DFT results

With PET-OMat-S (machine-learned potential), we obtain for an isolated sheet of InB3N2P2 a mean in-plane Young's modulus of the sheet of 95.70 N/m. Calculations on C4H4TlI3N2 (space group P-1) (at 2 GPa) with HSEsol yield a calculated band gap of 2.46 eV. Calculations on orthorhombic intermetallic Ru2Ni (space group Cmcm) with r²SCAN yield a bulk modulus of 294 GPa. With PBEsol+DMFT, we obtain for tetragonal La2FeIr4Ge3 (lanthanum iron iridium germanide) (space group P-4m2) (remark: not the ground state) a calculated band gap of 0.00 eV.